Simulation summary

Crystal; Case; Method; Remark; Result
a-Si₃N₄ with an areal density of 4.3 per nm² for NH₂ and 4.3 per nm² for NH; reaction CCTBA → Co2(CO)5(C6H10)* + CO (CCTBA = dicobalt hexacarbonyl tert-butylacetylene), A = 1.16 nm², P = 10 Pa; transition-state theory on ωB97M-V//r2SCAN+rVV10; "not checked against measurements; a lower, reacted state exists; its edge-sharing tetrahedra may be unusually reactive; its electronic state is in doubt; one patch of a glass that a learned potential made; the reference surface relaxed to a lower form; the slab has a lower form"; "k_B T² d ln k_des/dT for the gaseous product at 250 °C 0.16 eV; decadic logarithm of the rate constant for release of the gaseous product from the surface in s⁻¹ at 250 °C 12.4"
Si₀.₅Ge₀.₅(100) surface in which each Si–Ge dimer has OH on Si and H on Ge, with the OH alternating between the two sides of the row; reaction Ge-H* + Ru(EtCp)2 → Ge-Ru(EtCp)* + EtCpH (Ru(EtCp)2 = bis(ethylcyclopentadienyl)ruthenium), A = 1.22 nm², P = 10 Pa; transition-state theory on rev-vdW-DF2//r2SCAN+rVV10; "not checked against measurements; one random arrangement of the alloy"; "k_B T² d ln k_des/dT for the gaseous product at 250 °C 1.57 eV; decadic logarithm of the rate constant for release of the gaseous product from the surface in s⁻¹ at 250 °C 4.3"
amorphous HfO2 with 6.7 F per nm²; reaction F* + Hf(NMe2)4 → NMe2* + HfF(NMe2)3 (Hf(NMe2)4 = tetrakis(dimethylamido)hafnium), 1.19 nm² cell, gas at 10 Pa; transition-state theory on ωB97M-V//r2SCAN+rVV10; "not checked against measurements; one patch of a glass that a learned potential made; the slab has a lower form"; "k_B T² d ln k_des/dT for the gaseous product at 250 °C 2.24 eV; decadic logarithm of the rate constant for release of the gaseous product from the surface in s⁻¹ at 250 °C -0.3"
amorphous Ta2O5 with 4.7 OH per nm²; "reaction [C4H10O3P]* + Ru(tmm)(CO)3 → [C4H10O3P]Ru(tmm)(CO)2* + CO (Ru(tmm)(CO)3 = tricarbonyl(trimethylenemethane)ruthenium) at a full inhibitor layer of butylphosphonic acid (bound by BuPO3H2 + OH* → PC4H10O3* + H2O; 4.7 per nm²), 1.27 nm² cell, gas at 10 Pa"; transition-state theory on HSE06-D3(BJ)//r2SCAN+rVV10; "not checked against measurements; one patch of a glass that a learned potential made; the separated products may be too high; the slab has a lower form; with estimated vibrations"; "k_B T² d ln k_des/dT for the gaseous product at 250 °C 0.11 eV; decadic logarithm of the rate constant for release of the gaseous product from the surface in s⁻¹ at 250 °C 11.5"
Cu (111), bare; "reaction [C3H7O]* + HfCp(NMe2)3 → NMe2* + [C3H7O]Hf(C5H5)(NMe2)2 (HfCp(NMe2)3 = (cyclopentadienyl)tris(dimethylamido)hafnium) at a full inhibitor layer of isopropanol (bound by iPrOH → C3H7O* + ½ H2; 3.4 per nm²), less one molecule per cell,, A = 1.48 nm², P = 10 Pa"; transition-state theory on optB88-vdW//r2SCAN+rVV10; "not checked against measurements; with estimated vibrations"; "k_B T² d ln k_des/dT for the gaseous product at 250 °C 1.02 eV; decadic logarithm of the rate constant for release of the gaseous product from the surface in s⁻¹ at 250 °C 11.7"
amorphous MoO3 with 4.1 OH per nm² (a model of molybdenum's native oxide), carrying the product of O-H* + Ru(acac)2(CO)2 → O-Ru(acac)(CO)2* + Hacac; reaction Ru(acac)(CO)2* + H2 → RuH(CO)2* + Hacac, A = 1.46 nm², P = 10 Pa; transition-state theory on rev-vdW-DF2//r2SCAN+rVV10; "not checked against measurements; one patch of a glass that a learned potential made; the precursor's own reaction is doubtful"; "k_B T² d ln k_des/dT for the gaseous product at 250 °C 1.03 eV; decadic logarithm of the rate constant for release of the gaseous product from the surface in s⁻¹ at 250 °C 8.0"
(3 OH + 1 H₂O) per 4 top Ga atoms on GaN(0001); reaction O-H* + MoO2Cl2 → O-MoO2Cl* + HCl, A = 1.05 nm², P = 10 Pa; transition-state theory on optB88-vdW//r2SCAN+rVV10; "not checked against measurements; other bonds change too; the polar slab has an unscreened field; the slab has a lower form"; "k_B T² d ln k_des/dT for the gaseous product at 250 °C 0.32 eV; decadic logarithm of the rate constant for release of the gaseous product from the surface in s⁻¹ at 250 °C 12.5"
bare NiSi(010), in the setting Pnma, whose b is the shortest axis; "reaction [C6H5N]H* + Hf(NMe2)4 → [C6H5N]Hf(NMe2)3* + HNMe2 (Hf(NMe2)4 = tetrakis(dimethylamido)hafnium) at a full inhibitor layer of aniline (bound by aniline → C6H6N* + H*; 2.7 per nm²), 1.13 nm² cell, gas at 10 Pa"; transition-state theory on rev-vdW-DF2//r2SCAN+rVV10; "not checked against measurements; other bonds change too; the slab has a lower form; with estimated vibrations"; "k_B T² d ln k_des/dT for the gaseous product at 250 °C 0.64 eV; decadic logarithm of the rate constant for release of the gaseous product from the surface in s⁻¹ at 250 °C 12.4"
clean TiN(100); "reaction Mo(cht)(CO)3 → Mo(cht)(CO)2* + CO* (and then CO leaves to the gas; Mo(cht)(CO)3 = tricarbonyl(cycloheptatriene)molybdenum) at a full inhibitor layer of ethanol (bound by EtOH → C2H5O* + ½ H2; 6.7 per nm²), A = 1.78 nm², P = 10 Pa"; transition-state theory on r2SCAN+rVV10; "not checked against measurements; with estimated vibrations"; "k_B T² d ln k_des/dT for the gaseous product at 250 °C 0.31 eV; lg(A/s⁻¹), desorption of the gaseous product, T = 250 °C 15.8; decadic logarithm of the rate constant for release of the gaseous product from the surface in s⁻¹ at 250 °C 12.9"
amorphous SiO2 with 4.1 OH per nm²; "reaction C8H11O2Si* + H2O → C8H12O3Si + H* at a full inhibitor layer of trimethoxy(phenyl)silane (bound by SiPh(OMe)3 + H* → SiC8H11O2* + CH4O; 2.1 per nm²), 1.45 nm² cell, gas at 10 Pa"; transition-state theory on ωB97M-V//r2SCAN+rVV10; "r2SCAN+rVV10 missed its lab check on layers' densities and losses; one patch of a glass that a learned potential made; the slab has a lower form"; "k_B T² d ln k_des/dT for the gaseous product at 250 °C 1.01 eV; decadic logarithm of the rate constant for release of the gaseous product from the surface in s⁻¹ at 250 °C 9.3"
wurtzite-type CoO(0001) surface with a bridging OH coverage of 5.7 nm⁻² (model of the native oxide of Co); "reaction O-H* + Hf(NMe2)4 → O-Hf(NMe2)3* + HNMe2 (Hf(NMe2)4 = tetrakis(dimethylamido)hafnium) at a full inhibitor layer of butylphosphonic acid (bound by BuPO3H2 → PC4H10O3* + H*; 2.8 per nm²), less one molecule per cell,, A = 1.40 nm², P = 10 Pa"; transition-state theory on optB88-vdW//r2SCAN+rVV10; "not checked against measurements; a product has no bond to the surface, and might desorb; this method nearly closes the oxide's gap; with estimated vibrations"; "k_B T² d ln k_des/dT for the gaseous product at 250 °C 0.59 eV; decadic logarithm of the rate constant for release of the gaseous product from the surface in s⁻¹ at 250 °C 11.2"
amorphous Al2O3 with 7.2 OH per nm²; "reaction O-H* + InMe3 → O-InMe2* + CH4 (InMe3 = trimethylindium) at a full inhibitor layer of (dimethylamino)trimethylsilane (bound by SiMe3(NMe2) + H* → SiC3H9* + C2H7N; 2.7 per nm²), 1.11 nm² cell, gas at 10 Pa"; transition-state theory on r2SCAN+rVV10; "not checked against measurements; one patch of a glass that a learned potential made; the separated products may be too high; the slab has a lower form; with estimated vibrations"; "k_B T² d ln k_des/dT for the gaseous product at 250 °C 0.21 eV; lg(A/s⁻¹), desorption of the gaseous product, T = 250 °C 14.7; decadic logarithm of the rate constant for release of the gaseous product from the surface in s⁻¹ at 250 °C 12.7"
bare C54 TiSi₂(001) surface; "reaction C2H3O2* + H2 → AcOH + H* at a full inhibitor layer of acetic acid (bound by AcOH → C2H3O2* + H*; 3.2 per nm²), A = 1.57 nm², P = 10 Pa"; transition-state theory on r2SCAN+rVV10; "this method missed its lab check on layers' densities and losses; other bonds change too; the slab has a lower form"; "k_B T² d ln k_des/dT for the gaseous product at 250 °C 0.88 eV; lg(A/s⁻¹), desorption of the gaseous product, T = 250 °C 17.8; decadic logarithm of the rate constant for release of the gaseous product from the surface in s⁻¹ at 250 °C 9.3"
Si(100)-(2×1), with one NH2 and one H on each dimer, and every NH2 on the same side of the row; reaction N-H* + MoO2Cl2 → N-MoO2Cl* + HCl, 1.18 nm² cell, gas at 10 Pa; transition-state theory on r2SCAN+rVV10; "not checked against measurements; the adsorbed by-product has given its proton to another atom"; "k_B T² d ln k_des/dT for the gaseous product at 250 °C 0.77 eV; lg(A/s⁻¹), desorption of the gaseous product, T = 250 °C 16.6; decadic logarithm of the rate constant for release of the gaseous product from the surface in s⁻¹ at 250 °C 9.1"
bare Ru(0001); "reaction [C4H10O3P]H* + HfCl4 → [C4H10O3P]HfCl3* + HCl at a full inhibitor layer of butylphosphonic acid (bound by BuPO3H2 → PC4H10O3* + ½ H2; 5.7 per nm²), less one molecule per cell,, 1.57 nm² cell, gas at 10 Pa"; transition-state theory on r2SCAN+rVV10; "not checked against measurements; the reference layer relaxed to a lower form; with estimated vibrations"; "k_B T² d ln k_des/dT for the gaseous product at 250 °C 0.35 eV; lg(A/s⁻¹), desorption of the gaseous product, T = 250 °C 15.6; decadic logarithm of the rate constant for release of the gaseous product from the surface in s⁻¹ at 250 °C 12.2"
rutile SnO₂(110), hydroxylated (terminal OH: 4.7 nm⁻², bridging OH: 4.7 nm⁻²); reaction O-H* + MoF6 → O-MoF5* + HF, A = 1.29 nm², P = 10 Pa; transition-state theory on ωB97M-V//r2SCAN+rVV10; "not checked against measurements; other bonds change too; sensitive to the slab's thickness"; "k_B T² d ln k_des/dT for the gaseous product at 250 °C 0.65 eV; decadic logarithm of the rate constant for release of the gaseous product from the surface in s⁻¹ at 250 °C 9.1"